First-principles data

PET-OMAD-S (machine-learned potential) gives Mg7CdGe4O16 (P2/m) (far pair) an energy change ΔE on forming the pair from isolated defects of 0.062 eV. TM predicts that AlRh2Nb (110) (P4/mmm) (4.1 Å thick layer) (remark: doubtful: it includes the strain energy of another functional's geometry) has a surface energy γ of 2.77 J m-2. PBEsol gives Pb_Na (site 1 of 2) in IrLiNa2Cl6 (R3) (1-in-8 replacement) a total spin moment ms of the cell of 1 μB and a maximum site-projected spin moment of 0.152 μB. r²SCAN+D4 gives Br_Te in Zn2CdS2Te (Imm2) (1-in-5 replacement) (remark: doubtful: a missing or small moment may come from starting with too little spin, or none) an energy of substitution of 0.05 eV. HSE06 gives the (100) surface of Cu2HgSiS4 (I-42m) (5.4 Å film) a calculated direct band gap of 1.794 eV. PBEsol gives Ir3HfCa2 (P63/mmc) a volume of 18.8 Å³/atom. HISS predicts that Ca5As4P4 (C2/m) has a calculated widest DOS gap near the Fermi level EF of 2.003 eV and a calculated HOMO-LUMO gap of 2.003 eV. HSE12s predicts that GaZr2Y (110) (Cmcm) (12.5 Å thick layer) (remark: doubtful: it includes the strain energy of another functional's geometry) has a surface energy γ of 1.58 J m-2. HSE06 predicts that zinc-blende MgSe has an arithmetic mean of the Voigt and Reuss shear moduli of 17.64 GPa, a Hill-averaged Young's modulus of 47.30 GPa, an elastic stiffness constant C11 of 62.91 GPa, an elastic stiffness constant C12 of 42.90 GPa, an elastic stiffness constant C44 of 25.78 GPa and a Poisson's ratio from the Hill-averaged bulk and shear moduli of 0.341. HSE06 gives CsClF2 (001) (Pnnm) (9.7 Å thick layer) a conduction band minimum below the vacuum level of 1.74 eV. PBEsol gives La2ZrScBiSb (Imm2) a bulk elastic modulus of 69 GPa. HSE06 gives AgPt3Ca4 (10-10) (R-3m) (4.3 Å thick layer) an E_vac − EF of 2.74 eV. r2SCAN predicts that Cd_Cu in CuAu3 (Pm-3m) (1-in-8 replacement) has an energy of substitution of -0.46 eV. r²SCAN+SOC predicts that In2IrSr (001) (Cmcm) (4.0 Å thick layer) (remark: doubtful: it includes the strain energy of another functional's geometry) has a surface energy γ of 0.95 J m-2. MS-B86bl predicts that CrHf2N3 (001) (I4/mmm) (6.6 Å thick layer) (remark: doubtful: it includes the strain energy of another functional's geometry) has a surface energy γ of 0.99 J m-2. r²SCAN+rVV10 gives a sheet of MnAlTe4 (P2/m) (2 layers) a cleaving energy of 0.40 J m-2.